Crystal	Space group	Functional	E_f [eV/atom]
orthorhombic Ir-Al compound Ir5Al	Cmmm	r²SCAN	-0.26